Calculations on beta-gallium monoselenide (-1% biaxial strain in the (10-10) plane) with PET-OMat-S+D3(BJ) (machine-learned potential) yield a lowest zone-center optical phonon frequency (negative if imaginary) of 20.13 cm^-1.

Calculations on CdHgBe4S6 (P3m1) with PET-OMat-S (machine-learned potential) yield a heat of formation of -0.70 eV atom⁻¹.

Calculations on WPt5 (P2/m) with DFT (r2SCAN) yield a D(E) averaged from about 0.4 eV below to about 0.4 eV above EF of 0.832 states/eV per atom.

With DFT (r2SCAN), we obtain for AuPbAsO4 (P-1) (remark: doubtful: two programs disagree under PBEsol) a reciprocal of the direction-averaged inverse hole effective mass of 1.810 m0.